DFT results

When the reaction Si3H8(g) → SiH(SiH3)2* + H* (dissociative adsorption) at the two atoms of one dimer (bare Ge and bare Ge) on 2×1-reconstructed Si(001), otherwise H-terminated (2.36 nm² slab cell) is calculated with transition-state theory on RPBE//r²SCAN+rVV10 (remark: r2SCAN+rVV10 missed its lab check on barriers), the log10 of the number of barrier crossings per second per free site from the gas at 1 Torr, 400 °C is -4.6, the log10 of the number of barrier crossings per second per free site from the gas at 1 Torr, 600 °C is -3.3, the log10 of the number of barrier crossings per second per free site from the gas at 1 Torr, 800 °C is -2.5 and the log10 of the number of barrier crossings per second per free site from the gas at 1 Torr, 1000 °C is -1.9.
We ran PBE0-D3(BJ) on r²SCAN+rVV10 geometries on the reaction Si-CH3 + HF → Si-F + CH4 of one molecule with one Si-CH3 bond in carbon-doped oxide (SiCOH) with two CH3 for every three Si (amorphous Si27C18O45H54 model) (one bond chosen as representative, 1.83 Å long, coordination 3 O + 1 C at the attacked Si and 3 H + 1 Si at the leaving C, angles to the bond at that C 108°, 111°, 113°) (remark: the same calculation in r2SCAN+rVV10 missed its lab check on reaction energies; the glass is a bond-switching model) and found that its energy change on reaction (starting from the free gas and the empty glass, by-product lost to the gas phase, negative if energetically favoured) is -1.45 eV.
When (0001)-oriented GaN with OH (θ = 0.75) and H2O (θ = 0.25) on separate top Ga atoms, after F-for-OH substitution at an areal density of 5.7 × 10¹⁴ cm⁻² (lateral cell area of 1.05 nm²) is calculated with r²SCAN+rVV10 (remark: the polar slab has an unscreened field; the starting surface has a lower form), the N_broken (back bonds, per cell) is 0.0.
When the SiH(C2H4)⁻ + H dissociation channel of electron attachment to an isolated SiH2(C2H4) molecule is calculated with r²SCAN-D4//ωB97X-D3(BJ) (remark: not checked against measurements), the thermochemical reaction threshold ΔE(0 K) is 2.19 eV.